MnP-type PdSi (Pnma), dilute Sb solute / DFT-r2SCAN (remark: it replaces Si) / heat of solution at saturation 1.06 eV / change of volume 10.2 Å³ per solute atom
Hf6CO (P-31c), dilute limit of Al doping / DFT-r2SCAN (remark: it replaces Hf) / heat of solution at saturation 1.85 eV / change of volume -4.1 Å³ per solute atom
ZnNiSb (F-43m), dilute limit of Al doping / DFT-r2SCAN (remark: it replaces Zn) / heat of solution at saturation 0.11 eV / change of volume 0.2 Å³ per solute atom
epsilon-TaN (P-62m), dilute O on the N site / DFT-r2SCAN / heat of solution at saturation 1.21 eV / change of volume 0.7 Å³ per solute atom
purple plague (Al2Au) (Fm-3m), dilute limit of Mn doping / DFT-r2SCAN (remark: it replaces Al) / heat of solution at saturation 0.41 eV / change of volume 2.2 Å³ per solute atom / solute moment 4.1 μB
hexagonal TiB2, dilute Y on the Ti site / DFT-r2SCAN / heat of solution at saturation 1.43 eV / change of volume 10.0 Å³ per solute atom / strongest binding with a neighbouring vacancy 0.14 eV
A15 AlMo3, dilute limit of Ru doping / DFT-r2SCAN (remark: it replaces Mo) / heat of solution at saturation 0.62 eV / change of volume -1.9 Å³ per solute atom / strongest binding with a neighbouring vacancy 0.38 eV
TiRe (Pm-3m), dilute Cu solute / DFT-r2SCAN (remark: it replaces Re) / heat of solution at saturation 0.10 eV / change of volume -0.4 Å³ per solute atom
yuanjiangite (SnAu), dilute limit of Ba doping / DFT-r2SCAN (remark: it replaces Sn) / heat of solution at saturation 1.68 eV / change of volume 19.7 Å³ per solute atom
anti-ThCr2Si2-type BiLa2O2, dilute limit of Co doping / DFT-r2SCAN (remark: it replaces Bi) / heat of solution at saturation 1.59 eV / change of volume -3.1 Å³ per solute atom / solute moment 2.0 μB
L10 PtNi (P4/mmm), dilute limit of Y doping / DFT-r2SCAN (remark: it replaces Ni) / heat of solution at saturation 2.02 eV / change of volume 14.5 Å³ per solute atom
Ni3B (Pnma), dilute O on the B site / DFT-r2SCAN / heat of solution at saturation 3.72 eV / change of volume 3.4 Å³ per solute atom